Computed values

Formula & Case & Theory & Valence band maximum below the vacuum level [eV] \\
\hline
HfZrS3Te & sheet & r2SCAN & 5.3 \\